First-principles data

Ca2YSnO (#123)
functional: r2SCAN meta-GGA
DOS at EF with SOC: 0.49 per eV per atom

SrAgScTe3 (#11)
functional: r2SCAN+rVV10
elastic tensor component C44: 24.5 GPa
elastic tensor component C55: 17.0 GPa
elastic tensor component C66: 36.0 GPa
elastic tensor component C15: -6.7 GPa
elastic tensor component C25: -1.1 GPa
elastic tensor component C35: 4.9 GPa

Ni5GaP (P4/mmm)
functional: r2SCAN meta-GGA
bulk elastic modulus: 207 GPa

CrNi7As2Te2 (I4/mmm)
functional: r2SCAN meta-GGA
plasma energy: 4.20 eV
vF,rms: 3.26 ×10⁵ m/s
resistivity–mean free path product (ρλ): 12.4 ×10⁻¹⁶ Ω m²
ωp,min: 2.30 eV
highest plasma frequency ωp in any direction: 4.88 eV
best-axis ρλ: 9.56 ×10⁻¹⁶ Ω m²

K2Mn3Cl8 (#12)
functional: r2SCAN+U+rVV10
valence-band separation Ev1 − Ev2 within the VBM spin channel: 0.05 eV

AmSi2O2N2 (#1)
functional: r2SCAN meta-GGA
unsigned on-site spin magnetic moment (Am, w/ SOC): 6.02 Bohr magnetons
net spin magnetic moment including spin–orbit interaction: 6.86 μB per formula unit

Mg3Ag5 (#65)
functional: r2SCAN meta-GGA
Mg–Ag nearest-neighbor distance: 2.78 angstrom
nearest-neighbour spacing d(Ag–Ag): 2.85 angstrom

Gd2InSbO7 (Imma), 121Sb Mössbauer spectrum
functional: r2SCAN meta-GGA
Sb IS vs. InSb: 8.05 mm/s
antimony nuclear quadrupole coupling e²Qq: -5.12 mm/s
antimony electric field gradient (Vzz): 11.7 ×10²¹ V/m²
Sb quadrupolar asymmetry parameter ηQ: 0.37

HfNi2Si2 (#139)
functional: r2SCAN meta-GGA
modulus of rigidity (G): 86.0 GPa
Young's modulus (Y): 224 GPa
negative ratio of transverse to axial strain: 0.30
density: 8.76 g/cm³
inverse volume compressibility: 189 GPa
universal elastic anisotropy (AU): 0.22

YW4O12 (#69)
functional: r2SCAN+U
atomic volume: 12.9 Å³ per atom

Ti6CO3N2 (#12)
functional: r2SCAN meta-GGA
perceptual lightness L*: 85
a*: -2
b*: 4
chroma in the CIE L*a*b* colour space: 5

Ca2PtZn4Ga3 (#115)
functional: r2SCAN meta-GGA
dip position in the reflection spectrum: 630 nm
reflectance at the local minimum of the reflection spectrum: 61 %

Hf3Zn2Al3 (#63)
functional: r2SCAN meta-GGA
optical reflectivity R at 450 nm: 44 %
optical reflectivity R at 550 nm: 50 %
optical reflectivity R at 633 nm: 53 %
optical reflectivity R at 650 nm: 54 %

GaF3 (#167)
functional: r2SCAN meta-GGA
mean atoms-in-molecules (AIM) charge on Ga: 2.25 e
mean atoms-in-molecules (AIM) charge on F: -0.75 e

BaAu5Ga3 (#63)
functional: r2SCAN meta-GGA
heat of formation: -0.45 eV/atom

Ti9Te16 (#10)
functional: r2SCAN+rVV10
DOS at EF with SOC: 0.53 per eV per atom

La2Pd2Bi (#127)
functional: r2SCAN+rVV10
DOS(EF): 0.71 per eV per atom

SrPd3Te (#107)
functional: r2SCAN meta-GGA
heat of formation: -0.64 eV/atom

TaMoAu (#11)
functional: r2SCAN meta-GGA
Ta–Mo nearest-neighbor distance: 2.74 angstrom
Ta–Au nearest-neighbor distance: 2.79 angstrom

Cs2CuAsO4 (P21/m)
functional: r2SCAN shifted to the HSE06 gap
direct absorption edge (α = 1 μm⁻¹): 4.66 eV
calculated absorption onset relative to the band gap: 0.93 eV
direct absorption edge (α = 10 μm⁻¹): 4.82 eV
optical absorption coefficient for vertical transitions at a wavelength of 589 nm: 0.00 per μm
maximum theoretical PV efficiency for a 0.5-micrometer-thick absorber (direct absorption only): 0.0 %

HfTeS4 (#12)
functional: r2SCAN+rVV10
elastic tensor component C46: -14.9 GPa

K2Mn3V2O8(OH)2 (#12)
functional: HSE06 hybrid DFT
calculated lowest direct bandgap: 3.31 eV

ZrRhPdPt (#47)
functional: r2SCAN meta-GGA
optical dielectric constant (real part, 633 nm): 20
imaginary part of the dielectric constant at a wavelength of 633 nm: 31

K2BaPuF8 (#119)
functional: r2SCAN shifted to the HSE06 gap
ordinary index no at 589 nm (E ⊥ c): 1.50
real part of the refractive index for E ∥ c at 589 nm: 1.51

La3CuGa10 (#47)
functional: r2SCAN meta-GGA
imaginary part of the dielectric constant due to interband transitions at 3 eV: 18
imaginary part of the dielectric constant due to interband transitions at 5 eV: 8.2

La4PS3 (#221)
functional: r2SCAN+rVV10
average Bader volume per La atom: 22.5 Å3
average Bader volume per P atom: 31.6 Å3
average Bader volume per S atom: 28.3 Å3

C9H10ClNO3S (#2)
functional: r2SCAN+rVV10 shifted to the HSE06 gap
long-wavelength refractive index: 1.73
high-frequency dielectric constant: 2.99
refractive index at 589 nm: 1.76
birefringence in the long-wavelength limit: 0.262
birefringence at 589 nm: 0.289
Abbe number: 30

Cs2SiP2 (#72)
functional: r2SCAN+rVV10
average Bader volume per Cs atom: 38.8 Å3
average Bader volume per Si atom: 9.2 Å3
average Bader volume per P atom: 37.4 Å3

YMg11 (#141)
functional: r2SCAN meta-GGA
plasma energy: 3.29 eV
vF,rms: 5.47 ×10⁵ m/s
resistivity–mean free path product (ρλ): 26.4 ×10⁻¹⁶ Ω m²
ωp,min: 3.22 eV
highest plasma frequency ωp in any direction: 3.44 eV
best-axis ρλ: 24.7 ×10⁻¹⁶ Ω m²

Mg2Al2Se5 (#164)
functional: GW (G0W0@r2SCAN)
calculated VBM–CBM gap: 2.89 eV

Ag5Cr2Cl12 (#12)
functional: r2SCAN+U
atomic volume: 23.2 Å³ per atom

La2Rh3CuP4 (P-4m2)
functional: r2SCAN meta-GGA
plasma energy: 4.00 eV
vF,rms: 4.91 ×10⁵ m/s
resistivity–mean free path product (ρλ): 16.0 ×10⁻¹⁶ Ω m²
ωp,min: 2.12 eV
highest plasma frequency ωp in any direction: 4.67 eV
best-axis ρλ: 11.8 ×10⁻¹⁶ Ω m²